First-principles data

Within RPBE, the ordered Ge0.5Si0.5O2(0 0 1) surface (C2, No. 5) (d_slab = 19.0 Å) is found to have an ionization potential (IP) of 7.78 eV. Neutral V_{Se} in a sheet of NbSe2 (36-site supercell, μ_Se at the Se-rich limit) was studied in PET-OMAD-S (machine-learned potential), where its formation energy E_f equals 2.52 eV. Within SevenNet-l3i5 (machine-learned potential), NaLiCu2O4 (P-1, No. 2) is found to have a cell volume per atom of 11.0 Å³/atom. Within PBE, the ordered Ge0.25Si0.75(0 1 0) surface (P2_1/m, No. 11) (H-terminated 3.9 Å slab) is found to have an ionization potential (IP) of 5.58 eV.